Relaxed structures from a DFT study of the reaction O-Mg(C5H5)* + H2O2 → O-Mg(OOH)* + CpH (co-reactant's ligand exchange; following O-H* + MgCp2 → O-Mg(C5H5)* + CpH; the grafted Mg is bonded to one O and one OH of the surface) on α-cristobalite SiO2(101) with 4.9 single silanols per nm²

They can include metastable forms, forms that only their symmetry keeps from distorting, and reference structures, such as a clean host or a free molecule. Many lattices were held, and may come from another functional. Learned potentials proposed many of the starting structures, and made any amorphous part.

A slab (5 C, 22 H, 1 Mg, 66 O and 32 Si atoms), relaxed in r2SCAN+rVV10 with the first 40 atoms held:
126
Lattice="12.8567 0 0 -2.0524 12.6918 0 0 0 27.5" pbc="T T F"
H 7.08 2.814 6
H 3.353 5.987 6
H -0.375 9.16 6
H 8.755 12.333 6
H 1.73 0.184 6.474
H 10.859 3.357 6.474
H 7.132 6.53 6.474
H 3.405 9.703 6.474
O 5.86 1.102 7.332
O 2.133 4.275 7.332
O 11.262 7.448 7.332
O 7.535 10.621 7.332
Si 6.589 2.542 7.355
Si 2.862 5.715 7.355
Si -0.866 8.888 7.355
Si 8.264 12.061 7.355
Si 2.254 0.295 7.843
O 9.267 0.518 7.773
Si 11.383 3.467 7.843
O 5.539 3.691 7.773
Si 7.656 6.64 7.843
O 1.812 6.864 7.773
Si 3.929 9.813 7.843
O 10.941 10.037 7.773
O 0 2.816 7.898
O 9.129 5.989 7.898
O 5.402 9.162 7.898
O 1.675 12.335 7.898
Si 5.232 0.017 8.345
O 2.383 1.84 8.29
Si 1.505 3.19 8.345
O 11.512 5.013 8.29
Si 10.634 6.363 8.345
O 7.785 8.186 8.29
Si 6.907 9.536 8.345
O 4.058 11.358 8.29
O 7.806 2.577 8.414
O 4.078 5.75 8.414
O 0.351 8.923 8.414
O 9.481 12.096 8.414
Si 9.103 1.719 8.851
O 10.407 2.673 8.867
Si 5.377 4.89 8.856
O 6.68 5.846 8.867
Si 1.652 8.07 8.865
O 2.96 9.017 8.862
Si 10.78 11.238 8.854
O -0.777 12.196 8.864
O 5.291 0.671 9.809
O 1.517 3.816 9.835
O 10.642 6.995 9.829
O 6.927 10.177 9.824
O 8.89 1.14 10.348
O 5.179 4.311 10.355
O 1.468 7.557 10.389
O 10.57 10.67 10.351
O 1.719 11.678 11.141
Si 4.553 0.394 11.209
O -0.015 2.209 11.249
O 5.474 8.494 11.229
Si 0.831 3.592 11.274
O 9.162 5.352 11.257
Si 9.96 6.765 11.268
Si 6.245 9.918 11.255
O 3.535 1.622 11.475
O -0.131 4.844 11.608
O 8.95 7.985 11.595
O 5.209 11.119 11.58
Si 9.349 1.353 11.885
Si 5.615 4.509 11.904
Si 1.901 7.807 11.938
Si 11.053 10.893 11.885
O 10.814 0.738 12.144
O -0.335 10.3 12.126
O 7.096 3.931 12.177
O 3.369 7.186 12.212
O -1.706 12.468 12.248
O 9.461 2.917 12.265
O 5.694 6.072 12.291
O 5.708 0.437 12.353
Si 12.356 1.14 12.376
O 1.982 3.54 12.417
Si 8.647 4.307 12.394
O 11.115 6.788 12.401
Si 4.935 7.492 12.397
O 2.011 9.36 12.352
O 7.395 9.969 12.393
Si 1.195 10.775 12.419
Si 3.316 2.664 12.69
Si 8.725 9.112 12.741
Si 4.966 12.265 12.689
O 8.293 0.554 12.83
O 4.567 3.683 12.832
Si -0.397 5.96 12.757
O 9.991 10.111 12.832
O 0.843 6.989 12.859
O 1.46 11.625 13.737
O -0.286 1.813 13.847
O 5.252 8.196 13.834
H 3.164 0.787 13.895
O 8.895 4.975 13.861
O 3.055 1.764 14.037
H 6.171 8.132 14.138
O 4.62 11.51 14.127
H 0.587 1.677 14.237
H 9.812 4.959 14.174
O -0.747 5.223 14.168
O 8.362 8.396 14.162
H -0.354 4.358 14.332
H 5.085 10.676 14.3
H 8.792 7.558 14.367
H 2.852 8.201 15.131
Mg 2.722 11.279 15.165
O 5.27 0.602 15.561
H 3.785 1.724 15.642
C 2.772 9.01 15.844
H 0.572 9.313 16.021
H 6.08 0.798 16.052
C 1.574 9.587 16.328
O 4.272 1.28 16.375
H 4.905 9.403 16.375
C 3.858 9.655 16.491
C 1.915 10.599 17.259
C 3.329 10.637 17.364
H 1.22 11.223 17.805
H 3.899 11.283 18.02

A slab (5 C, 22 H, 1 Mg, 66 O and 32 Si atoms), relaxed in r2SCAN+rVV10 with the first 40 atoms held:
126
Lattice="12.8567 0 0 -2.0524 12.6918 0 0 0 27.5" pbc="T T F"
H 7.08 2.814 6
H 3.353 5.987 6
H -0.375 9.16 6
H 8.755 12.333 6
H 1.73 0.184 6.474
H 10.859 3.357 6.474
H 7.132 6.53 6.474
H 3.405 9.703 6.474
O 5.86 1.102 7.332
O 2.133 4.275 7.332
O 11.262 7.448 7.332
O 7.535 10.621 7.332
Si 6.589 2.542 7.355
Si 2.862 5.715 7.355
Si -0.866 8.888 7.355
Si 8.264 12.061 7.355
Si 2.254 0.294 7.843
O 9.266 0.518 7.774
Si 11.383 3.467 7.843
O 5.539 3.691 7.774
Si 7.656 6.64 7.843
O 1.812 6.864 7.774
Si 3.929 9.813 7.843
O 10.942 10.037 7.774
O 0 2.816 7.898
O 9.129 5.989 7.898
O 5.402 9.162 7.898
O 1.675 12.335 7.898
Si 5.232 0.017 8.345
O 2.383 1.84 8.29
Si 1.505 3.19 8.345
O 11.512 5.013 8.29
Si 10.634 6.363 8.345
O 7.785 8.186 8.29
Si 6.907 9.536 8.345
O 4.058 11.358 8.29
O 7.806 2.577 8.414
O 4.078 5.75 8.414
O 0.351 8.923 8.414
O 9.48 12.096 8.414
Si 9.099 1.717 8.853
O 10.408 2.667 8.869
Si 5.38 4.893 8.852
O 6.682 5.849 8.867
Si 1.653 8.07 8.862
O 2.96 9.017 8.863
Si 10.779 11.239 8.856
O -0.777 12.196 8.865
O 5.286 0.669 9.811
O 10.653 6.993 9.83
O 6.943 10.189 9.817
O 1.519 3.786 9.85
O 8.847 1.14 10.343
O 5.193 4.325 10.354
O 1.473 7.54 10.381
O 10.566 10.681 10.357
O 1.699 11.688 11.138
Si 4.553 0.393 11.216
O 5.483 8.495 11.192
Si 6.256 9.918 11.242
O -0.014 2.202 11.308
Si 0.858 3.571 11.305
O 9.228 5.303 11.254
Si 9.988 6.736 11.272
O 3.553 1.632 11.498
O -0.092 4.835 11.632
O 8.952 7.932 11.607
O 5.217 11.109 11.576
Si 9.329 1.309 11.878
Si 5.653 4.536 11.893
Si 1.92 7.801 11.924
Si 11.048 10.873 11.895
O 10.794 0.661 12.055
O -0.336 10.286 12.12
O 7.128 3.942 12.161
O 3.391 7.183 12.198
O 9.468 2.865 12.288
O 5.74 6.099 12.283
O 2.027 9.358 12.317
O -1.736 12.439 12.313
O 5.708 0.409 12.358
Si 12.312 1.108 12.377
O 2.008 3.515 12.447
Si 8.685 4.275 12.394
O 11.144 6.777 12.402
Si 4.954 7.504 12.371
O 7.406 9.941 12.381
Si 1.196 10.764 12.408
Si 3.372 2.683 12.713
Si 8.726 9.072 12.738
Si 4.956 12.23 12.711
O 8.292 0.512 12.845
O 4.601 3.731 12.824
Si -0.364 5.959 12.768
O 9.997 10.064 12.834
O 0.872 6.993 12.864
O 1.467 11.576 13.742
O 12.467 1.831 13.832
O 5.265 8.239 13.8
O 8.934 4.957 13.855
H 3.193 0.875 14.013
O 3.317 1.844 14.112
H 6.183 8.168 14.109
O 4.6 11.399 14.106
H 9.849 4.935 14.172
O -0.712 5.237 14.188
O 8.353 8.364 14.162
H 5.018 10.522 14.171
H 8.748 7.504 14.348
H -0.247 4.418 14.393
H 12.483 1.267 14.609
H 4.929 1.79 14.869
H 2.844 8.109 15.015
Mg 2.727 11.15 15.135
O 5.717 1.372 15.291
C 2.707 8.881 15.759
H 0.499 9.178 15.778
O 5.005 0.316 16.014
C 1.472 9.429 16.179
H 4.794 9.253 16.463
C 3.739 9.491 16.519
H 5.409 0.362 16.89
C 1.735 10.383 17.189
C 3.138 10.414 17.406
H 0.994 10.969 17.718
H 3.656 10.999 18.158

A slab (5 C, 20 H, 1 Mg, 64 O and 32 Si atoms), relaxed in r2SCAN+rVV10 with the first 40 atoms held:
122
Lattice="12.8567 0 0 -2.0524 12.6918 0 0 0 27.5" pbc="T T F"
H 7.08 2.814 6
H 3.353 5.987 6
H -0.375 9.16 6
H 8.755 12.333 6
H 1.73 0.184 6.474
H 10.859 3.357 6.474
H 7.132 6.53 6.474
H 3.405 9.703 6.474
O 5.86 1.102 7.332
O 2.133 4.275 7.332
O 11.262 7.448 7.332
O 7.535 10.621 7.332
Si 6.589 2.542 7.355
Si 2.862 5.715 7.355
Si -0.866 8.888 7.355
Si 8.264 12.061 7.355
Si 2.254 0.294 7.843
O 9.266 0.518 7.774
Si 11.383 3.467 7.843
O 5.539 3.691 7.774
Si 7.656 6.64 7.843
O 1.812 6.864 7.774
Si 3.929 9.813 7.843
O 10.942 10.037 7.774
O 0 2.816 7.898
O 9.129 5.989 7.898
O 5.402 9.162 7.898
O 1.675 12.335 7.898
Si 5.232 0.017 8.345
O 2.383 1.84 8.29
Si 1.505 3.19 8.345
O 11.512 5.013 8.29
Si 10.634 6.363 8.345
O 7.785 8.186 8.29
Si 6.907 9.536 8.345
O 4.058 11.358 8.29
O 7.806 2.577 8.414
O 4.078 5.75 8.414
O 0.351 8.923 8.414
O 9.48 12.096 8.414
Si 9.106 1.72 8.851
O 10.408 2.675 8.867
Si 5.377 4.89 8.855
O 6.679 5.848 8.867
Si 1.652 8.068 8.86
O 2.959 9.018 8.865
Si 10.781 11.238 8.854
O -0.776 12.196 8.865
O 5.279 0.674 9.809
O 1.523 3.827 9.829
O 10.645 7.003 9.826
O 6.906 10.17 9.832
O 5.18 4.298 10.347
O 10.58 10.661 10.349
O 8.917 1.141 10.351
O 1.459 7.529 10.372
Si 4.544 0.405 11.214
O 0.024 2.2 11.246
O 9.152 5.369 11.244
O 1.728 11.677 11.152
Si 0.847 3.598 11.273
Si 9.961 6.774 11.264
O 5.468 8.512 11.282
Si 6.246 9.93 11.28
O 3.526 1.62 11.507
O -0.14 4.832 11.605
O 8.957 7.997 11.596
O 5.223 11.142 11.621
Si 9.393 1.378 11.881
Si 5.627 4.497 11.893
Si 1.911 7.761 11.916
Si 11.073 10.883 11.88
O -0.316 10.28 12.12
O 10.849 0.757 12.166
O 9.498 2.944 12.244
O 7.11 3.911 12.153
O 3.373 7.126 12.175
O -1.678 12.457 12.234
O 5.724 6.064 12.262
O 2.041 9.318 12.318
O 5.709 0.456 12.351
Si 12.402 1.139 12.382
O 1.999 3.573 12.412
Si 8.652 4.315 12.379
O 11.115 6.782 12.398
Si 4.929 7.46 12.406
O 7.411 9.985 12.404
Si 1.222 10.731 12.4
Si 3.316 2.677 12.719
Si 8.738 9.119 12.747
Si 4.989 12.327 12.688
O 8.325 0.595 12.829
O 4.583 3.683 12.827
Si -0.401 5.948 12.753
O 10.01 10.112 12.835
O 0.846 6.971 12.851
O 8.888 4.982 13.847
O 1.535 11.501 13.754
O -0.211 1.799 13.851
O 5.175 8.103 13.88
H 3.204 0.88 14.038
O 3.019 1.837 14.082
H 0.699 1.746 14.179
H 9.8 4.953 14.173
O -0.753 5.224 14.17
H 6.094 8.118 14.184
O 8.379 8.408 14.169
O 4.636 11.661 14.175
H -0.329 4.38 14.364
H 8.799 7.563 14.369
H 5.359 11.23 14.65
Mg 2.847 11.018 15.036
H 3.093 8.106 15.821
C 3.012 9.076 16.293
H 0.811 9.366 16.502
H 5.15 9.657 16.56
C 1.814 9.737 16.662
C 4.101 9.907 16.669
C 2.158 10.981 17.249
C 3.574 11.085 17.257
H 1.465 11.716 17.635
H 4.149 11.906 17.665

A slab (16 H, 1 Mg, 66 O and 32 Si atoms), relaxed in r2SCAN+rVV10 with the first 40 atoms held:
115
Lattice="12.8567 0 0 -2.0524 12.6918 0 0 0 27.5" pbc="T T F"
H 7.08 2.814 6
H 3.353 5.987 6
H -0.375 9.16 6
H 8.755 12.333 6
H 1.73 0.184 6.474
H 10.859 3.357 6.474
H 7.132 6.53 6.474
H 3.405 9.703 6.474
O 5.86 1.102 7.332
O 2.133 4.275 7.332
O 11.262 7.448 7.332
O 7.535 10.621 7.332
Si 6.589 2.542 7.355
Si 2.862 5.715 7.355
Si -0.866 8.888 7.355
Si 8.264 12.061 7.355
Si 2.254 0.295 7.843
O 9.267 0.518 7.773
Si 11.383 3.467 7.843
O 5.539 3.691 7.773
Si 7.656 6.64 7.843
O 1.812 6.864 7.773
Si 3.929 9.813 7.843
O 10.941 10.037 7.773
O 0 2.816 7.898
O 9.129 5.989 7.898
O 5.402 9.162 7.898
O 1.675 12.335 7.898
Si 5.232 0.017 8.345
O 2.383 1.84 8.29
Si 1.505 3.19 8.345
O 11.512 5.013 8.29
Si 10.634 6.363 8.345
O 7.785 8.186 8.29
Si 6.907 9.536 8.345
O 4.058 11.358 8.29
O 7.806 2.577 8.414
O 4.078 5.75 8.414
O 0.351 8.923 8.414
O 9.481 12.096 8.414
Si 9.106 1.721 8.847
O 10.407 2.676 8.866
Si 5.379 4.895 8.851
O 6.68 5.851 8.863
Si 1.649 8.065 8.857
O 2.955 9.019 8.863
Si 10.781 11.235 8.857
O -0.776 12.195 8.863
O 5.294 0.652 9.822
O 1.524 3.794 9.846
O 10.645 7.006 9.822
O 6.883 10.199 9.822
O 8.907 1.139 10.344
O 10.58 10.65 10.348
O 5.204 4.324 10.352
O 1.452 7.488 10.351
Si 4.484 0.441 11.19
O 9.139 5.383 11.239
O 5.429 8.547 11.244
O 1.656 11.727 11.192
O -0.017 2.198 11.269
Si 0.846 3.574 11.295
Si 9.957 6.784 11.258
Si 6.224 9.953 11.27
O 3.548 1.72 11.455
O -0.127 4.827 11.607
O 8.952 8.006 11.581
O 5.193 11.155 11.654
Si 9.36 1.39 11.877
Si 5.635 4.564 11.893
Si 1.901 7.758 11.889
Si 11.062 10.87 11.885
O -0.336 10.261 12.141
O 10.803 0.749 12.182
O 9.484 2.958 12.224
O 7.102 3.953 12.206
O 3.365 7.122 12.157
O 2.034 9.321 12.22
O -1.712 12.448 12.225
O 5.747 6.132 12.258
O 5.615 0.458 12.404
Si 12.362 1.121 12.391
Si 8.658 4.336 12.385
O 11.11 6.779 12.39
Si 4.907 7.507 12.387
O 7.393 9.987 12.383
Si 1.206 10.712 12.432
O 1.971 3.526 12.463
Si -0.4 5.95 12.744
Si 8.716 9.121 12.737
Si 4.953 12.33 12.723
O 8.239 0.662 12.808
Si 3.345 2.7 12.755
O 4.578 3.779 12.831
O 0.841 6.98 12.84
O 9.986 10.111 12.835
O 5.137 8.198 13.845
O 1.52 11.402 13.809
O -0.254 1.76 13.872
O 8.923 4.989 13.854
O 3.323 1.812 14.074
O 8.342 8.395 14.147
H 0.626 1.607 14.24
H 9.844 4.973 14.158
O -0.759 5.226 14.162
H 6.052 8.211 14.163
O 4.542 11.771 14.218
Mg 4.569 0.224 14.304
H 8.763 7.552 14.346
H -0.325 4.388 14.356
H 4.544 10.813 14.353
H 5.825 2.624 14.819
O 5.884 1.705 15.135
H 4.006 1.953 15.461
O 4.753 1.589 16.069

A slab (16 H, 1 Mg, 66 O and 32 Si atoms), relaxed in r2SCAN+rVV10 with the first 40 atoms held:
115
Lattice="12.8567 0 0 -2.0524 12.6918 0 0 0 27.5" pbc="T T F"
H 7.08 2.814 6
H 3.353 5.987 6
H -0.375 9.16 6
H 8.755 12.333 6
H 1.73 0.184 6.474
H 10.859 3.357 6.474
H 7.132 6.53 6.474
H 3.405 9.703 6.474
O 5.86 1.102 7.332
O 2.133 4.275 7.332
O 11.262 7.448 7.332
O 7.535 10.621 7.332
Si 6.589 2.542 7.355
Si 2.862 5.715 7.355
Si -0.866 8.888 7.355
Si 8.264 12.061 7.355
Si 2.254 0.295 7.843
O 9.267 0.518 7.773
Si 11.383 3.467 7.843
O 5.539 3.691 7.773
Si 7.656 6.64 7.843
O 1.812 6.864 7.773
Si 3.929 9.813 7.843
O 10.941 10.037 7.773
O 0 2.816 7.898
O 9.129 5.989 7.898
O 5.402 9.162 7.898
O 1.675 12.335 7.898
Si 5.232 0.017 8.345
O 2.383 1.84 8.29
Si 1.505 3.19 8.345
O 11.512 5.013 8.29
Si 10.634 6.363 8.345
O 7.785 8.186 8.29
Si 6.907 9.536 8.345
O 4.058 11.358 8.29
O 7.806 2.577 8.414
O 4.078 5.75 8.414
O 0.351 8.923 8.414
O 9.481 12.096 8.414
Si 9.106 1.722 8.845
Si 5.381 4.895 8.846
O 10.408 2.675 8.866
O 6.679 5.855 8.862
Si 1.65 8.063 8.857
O 2.953 9.02 8.863
Si 10.778 11.235 8.854
O -0.775 12.191 8.865
O 5.299 0.646 9.826
O 10.663 7.013 9.818
O 6.861 10.199 9.83
O 1.537 3.767 9.862
O 8.906 1.144 10.342
O 5.213 4.302 10.332
O 1.462 7.463 10.343
O 10.544 10.652 10.341
Si 4.485 0.424 11.189
O 9.179 5.349 11.202
O 1.671 11.702 11.18
O 0.019 2.15 11.281
Si 0.882 3.527 11.322
Si 9.982 6.757 11.25
O 5.423 8.552 11.267
Si 6.232 9.947 11.293
O 3.551 1.694 11.48
O -0.096 4.777 11.641
O 8.96 7.961 11.584
O 5.215 11.143 11.745
Si 9.384 1.389 11.867
Si 5.662 4.55 11.867
Si 1.924 7.723 11.879
Si 11.059 10.832 11.87
O -0.337 10.199 12.048
O 3.386 7.087 12.149
O 10.815 0.715 12.152
O 9.526 2.95 12.233
O 7.132 3.931 12.151
O 5.794 6.123 12.206
O 2.051 9.291 12.194
O -1.701 12.4 12.254
O 5.606 0.441 12.414
Si 12.373 1.078 12.392
Si 8.679 4.323 12.359
O 11.136 6.745 12.38
Si 4.929 7.474 12.386
O 7.422 9.959 12.387
Si 1.191 10.66 12.386
O 1.986 3.458 12.513
Si 8.733 9.075 12.739
Si 4.961 12.367 12.748
O 8.262 0.677 12.81
Si 3.402 2.684 12.787
O 4.582 3.805 12.792
Si -0.375 5.923 12.752
O 0.865 6.953 12.837
O 10.009 10.058 12.837
O 8.931 5.014 13.815
O 1.425 11.332 13.787
O 12.565 1.71 13.884
O 5.169 8.107 13.867
O 3.477 1.806 14.111
H 9.846 4.982 14.134
O 8.367 8.341 14.148
O -0.739 5.23 14.185
H 6.087 8.102 14.173
Mg 4.484 0.133 14.291
H 0.586 1.592 14.266
H 8.72 7.453 14.285
O 4.489 11.966 14.285
H -0.293 4.403 14.397
H 4.883 11.235 14.77
H 3.449 1.873 15.751
O 4.172 0.221 16.332
H 1.404 12.315 16.595
O 3.618 1.526 16.679

A slab (16 H, 1 Mg, 66 O and 32 Si atoms), relaxed in r2SCAN+rVV10 with the first 40 atoms held:
115
Lattice="12.8567 0 0 -2.0524 12.6918 0 0 0 27.5" pbc="T T F"
H 7.08 2.814 6
H 3.353 5.987 6
H -0.375 9.16 6
H 8.755 12.333 6
H 1.73 0.184 6.474
H 10.859 3.357 6.474
H 7.132 6.53 6.474
H 3.405 9.703 6.474
O 5.86 1.102 7.332
O 2.133 4.275 7.332
O 11.262 7.448 7.332
O 7.535 10.621 7.332
Si 6.589 2.542 7.355
Si 2.862 5.715 7.355
Si -0.866 8.888 7.355
Si 8.264 12.061 7.355
Si 2.254 0.294 7.843
O 9.266 0.518 7.774
Si 11.383 3.467 7.843
O 5.539 3.691 7.774
Si 7.656 6.64 7.843
O 1.812 6.864 7.774
Si 3.929 9.813 7.843
O 10.942 10.037 7.774
O 0 2.816 7.898
O 9.129 5.989 7.898
O 5.402 9.162 7.898
O 1.675 12.335 7.898
Si 5.232 0.017 8.345
O 2.383 1.84 8.29
Si 1.505 3.19 8.345
O 11.512 5.013 8.29
Si 10.634 6.363 8.345
O 7.785 8.186 8.29
Si 6.907 9.536 8.345
O 4.058 11.358 8.29
O 7.806 2.577 8.414
O 4.078 5.75 8.414
O 0.351 8.923 8.414
O 9.48 12.096 8.414
Si 9.11 1.721 8.849
O 10.408 2.678 8.867
Si 5.379 4.896 8.855
O 6.681 5.85 8.864
Si 1.65 8.063 8.853
O 2.954 9.02 8.865
Si 10.778 11.235 8.855
O -0.776 12.193 8.864
O 1.512 3.831 9.821
O 10.65 7.01 9.822
O 6.95 10.185 9.818
O 5.24 0.63 9.855
O 8.932 1.14 10.349
O 1.456 7.453 10.334
O 10.555 10.65 10.342
O 5.197 4.343 10.362
O 0.043 2.178 11.25
O 9.175 5.36 11.233
O 5.442 8.519 11.186
Si 6.254 9.914 11.236
O 1.63 11.709 11.229
Si 4.498 0.402 11.276
Si 0.83 3.597 11.261
Si 9.968 6.774 11.259
O 5.229 11.133 11.546
O -0.189 4.81 11.58
O 8.947 7.983 11.588
O 3.584 1.667 11.666
Si 9.401 1.379 11.881
Si 5.653 4.572 11.902
Si 1.909 7.716 11.868
Si 11.047 10.853 11.876
O 3.385 7.107 12.138
O -0.365 10.197 12.102
O 10.854 0.764 12.189
O 7.12 3.955 12.168
O 2.028 9.283 12.182
O -1.684 12.425 12.225
O 9.489 2.941 12.255
O 5.778 6.142 12.279
Si 12.42 1.119 12.391
O 1.988 3.631 12.381
Si 8.671 4.328 12.384
O 11.119 6.791 12.395
Si 4.923 7.507 12.355
O 7.375 9.946 12.397
Si 1.168 10.649 12.414
O 5.655 0.321 12.469
Si -0.408 5.931 12.734
Si 8.714 9.095 12.745
Si 5.031 12.256 12.668
O 8.301 0.594 12.796
Si 3.318 2.811 12.807
O 4.592 3.813 12.847
O 0.862 6.926 12.821
O 9.965 10.108 12.833
O 8.929 5.006 13.843
O 5.163 8.273 13.786
O 1.448 11.272 13.83
O -0.17 1.774 13.856
H 6.061 8.184 14.141
O 4.718 11.511 14.131
H 0.74 1.726 14.188
O 2.98 2.184 14.246
H 9.845 4.969 14.159
O -0.763 5.21 14.153
O 8.35 8.369 14.158
H 4.932 10.563 14.181
H 8.752 7.51 14.338
H -0.302 4.392 14.371
Mg 2.834 12.257 14.556
H 3.737 1.89 14.853
O 5.056 1.266 15.452
O 4.683 0.227 16.476
H 5.38 0.362 17.129

A slab (16 H, 1 Mg, 66 O and 32 Si atoms), relaxed in r2SCAN+rVV10 with the first 40 atoms held:
115
Lattice="12.8567 0 0 -2.0524 12.6918 0 0 0 27.5" pbc="T T F"
H 7.08 2.814 6
H 3.353 5.987 6
H -0.375 9.16 6
H 8.755 12.333 6
H 1.73 0.184 6.474
H 10.859 3.357 6.474
H 7.132 6.53 6.474
H 3.405 9.703 6.474
O 5.86 1.102 7.332
O 2.133 4.275 7.332
O 11.262 7.448 7.332
O 7.535 10.621 7.332
Si 6.589 2.542 7.355
Si 2.862 5.715 7.355
Si -0.866 8.888 7.355
Si 8.264 12.061 7.355
Si 2.254 0.294 7.843
O 9.266 0.518 7.774
Si 11.383 3.467 7.843
O 5.539 3.691 7.774
Si 7.656 6.64 7.843
O 1.812 6.864 7.774
Si 3.929 9.813 7.843
O 10.942 10.037 7.774
O 0 2.816 7.898
O 9.129 5.989 7.898
O 5.402 9.162 7.898
O 1.675 12.335 7.898
Si 5.232 0.017 8.345
O 2.383 1.84 8.29
Si 1.505 3.19 8.345
O 11.512 5.013 8.29
Si 10.634 6.363 8.345
O 7.785 8.186 8.29
Si 6.907 9.536 8.345
O 4.058 11.358 8.29
O 7.806 2.577 8.414
O 4.078 5.75 8.414
O 0.351 8.923 8.414
O 9.48 12.096 8.414
Si 9.11 1.722 8.848
O 10.408 2.679 8.867
Si 5.377 4.894 8.858
O 6.682 5.847 8.866
Si 1.649 8.064 8.854
O 2.955 9.019 8.864
Si 10.78 11.235 8.857
O -0.777 12.195 8.863
O 5.239 0.642 9.847
O 1.509 3.847 9.811
O 10.649 7.01 9.822
O 6.943 10.181 9.821
O 8.935 1.144 10.349
O 1.451 7.464 10.339
O 10.573 10.655 10.349
O 5.192 4.343 10.371
O 0.058 2.186 11.245
O 9.161 5.371 11.232
O 5.452 8.508 11.198
Si 6.253 9.911 11.243
O 1.638 11.701 11.213
Si 4.493 0.4 11.26
Si 0.831 3.612 11.251
Si 9.963 6.782 11.257
O -0.199 4.814 11.576
O 8.948 7.996 11.581
O 5.225 11.127 11.558
O 3.567 1.659 11.651
Si 9.401 1.386 11.882
Si 5.646 4.561 11.913
Si 1.9 7.722 11.876
Si 11.054 10.866 11.888
O 3.376 7.109 12.139
O -0.355 10.224 12.139
O 10.858 0.785 12.193
O 7.117 3.956 12.189
O 2.022 9.285 12.206
O -1.688 12.44 12.233
O 9.485 2.95 12.251
O 5.751 6.126 12.306
O 5.656 0.336 12.444
Si 12.425 1.138 12.393
O 2.009 3.67 12.351
Si 8.67 4.337 12.386
O 11.111 6.793 12.396
Si 4.914 7.506 12.367
O 7.379 9.953 12.399
Si 1.186 10.667 12.429
Si -0.417 5.93 12.735
Si 8.718 9.103 12.746
Si 5.028 12.261 12.67
O 8.297 0.601 12.792
Si 3.298 2.798 12.794
O 0.853 6.925 12.824
O 9.969 10.115 12.835
O 4.613 3.759 12.871
O -0.159 1.811 13.848
O 8.932 5.016 13.843
O 5.145 8.273 13.796
O 1.506 11.325 13.821
O -0.774 5.198 14.146
O 4.697 11.543 14.138
H 0.76 1.778 14.165
O 2.906 2.167 14.211
H 9.848 4.98 14.161
H 6.044 8.206 14.153
O 8.358 8.368 14.154
H 4.855 10.585 14.193
H -0.345 4.357 14.341
H 8.754 7.505 14.326
Mg 2.845 12.41 14.519
H 5.631 2.397 14.787
H 3.542 1.784 14.931
O 5.822 1.507 15.124
O 4.543 1.118 15.806
